formula & system & functional & result \\
\hline
gaseous iPrCpH & name: 1-isopropylcyclopentadiene & ωB97M-V//ωB97X-D3(BJ) & weight of C-centered 2p orbitals in the vertical-ionization hole orbital 97 %; hole-orbital RMS radius (vertical ionisation) 1.8 Å \\
gaseous CH2CN & name: cyanomethyl radical & ωB97M-V//ωB97X-D3(BJ) & weight of C-centered 2p orbitals in the vertical-ionization hole orbital 68 %; weight of N-centered 2p orbitals in the vertical-ionization hole orbital 31 %; hole-orbital RMS radius (vertical ionisation) 1.6 Å \\
gaseous Rh(EtCp)(cod) & name: (1,5-cyclooctadiene)(ethylcyclopentadienyl)rhodium & ωB97M-V//ωB97X-D3(BJ) & weight of C-centered 2p orbitals in the vertical-ionization hole orbital 70 %; weight of Rh-centered 4d orbitals in the vertical-ionization hole orbital 22 %; weight of H-centered 1s orbitals in the vertical-ionization hole orbital 4 %; hole-orbital RMS radius (vertical ionisation) 2.2 Å \\
gaseous ZrF4(C2H4) & name: (ethylene)tetrafluorozirconium & ωB97M-V//ωB97X-D3(BJ) & weight of C-centered 2p orbitals in the vertical-ionization hole orbital 85 %; weight of F-centered 2p orbitals in the vertical-ionization hole orbital 10 %; share of the vertical-ionization hole orbital not accounted for by the isolated atoms' occupied shells 4 %; hole-orbital RMS radius (vertical ionisation) 1.6 Å \\
gaseous C2F2 & name: difluoroacetylene & ωB97M-V//ωB97X-D3(BJ) & weight of C-centered 2p orbitals in the vertical-ionization hole orbital 69 %; weight of F-centered 2p orbitals in the vertical-ionization hole orbital 24 %; share of the vertical-ionization hole orbital not accounted for by the isolated atoms' occupied shells 7 %; hole-orbital RMS radius (vertical ionisation) 1.3 Å \\
gaseous Ir(EtCp)(cod) & name: (1,5-cyclooctadiene)(ethylcyclopentadienyl)iridium & ωB97M-V//ωB97X-D3(BJ) & weight of C-centered 2p orbitals in the vertical-ionization hole orbital 71 %; weight of Ir-centered 5d orbitals in the vertical-ionization hole orbital 20 %; weight of H-centered 1s orbitals in the vertical-ionization hole orbital 5 %; hole-orbital RMS radius (vertical ionisation) 2.3 Å \\
gaseous SiHEt3 & name: triethylsilane & ωB97M-V//ωB97X-D3(BJ) & weight of C-centered 2p orbitals in the vertical-ionization hole orbital 65 %; weight of Si-centered 3p orbitals in the vertical-ionization hole orbital 17 %; weight of H-centered 1s orbitals in the vertical-ionization hole orbital 14 %; hole-orbital RMS radius (vertical ionisation) 2.2 Å \\
gaseous TiEtCl3 & name: trichloro(ethyl)titanium & ωB97M-V//ωB97X-D3(BJ) & weight of C-centered 2p orbitals in the vertical-ionization hole orbital 54 %; weight of Ti-centered 3d orbitals in the vertical-ionization hole orbital 26 %; weight of H-centered 1s orbitals in the vertical-ionization hole orbital 12 %; hole-orbital RMS radius (vertical ionisation) 1.6 Å \\